Calculated properties

| compound | symmetry | case | method | distance from the Si atom to its nearest neighbour, Ge (charge 0) [Å] | displacement of the Si atom from the lattice site (charge 0) [Å] | distance from the Si atom to its nearest neighbour, Ge (charge -1) [Å] | displacement of the Si atom from the lattice site (charge -1) [Å] | distance from the Si atom to its nearest neighbour, Ge (charge -2) [Å] | displacement of the Si atom from the lattice site (charge -2) [Å] |
|---|---|---|---|---|---|---|---|---|---|
| ordered GeSe0.25S0.75 | P-1, No. 2 | Si substitutional on Se (Si_Se), alloy with an ordered atomic arrangement | HSE06 | 2.45 | 0.26 | 2.44 | 0.11 | 2.45 | 0.07 |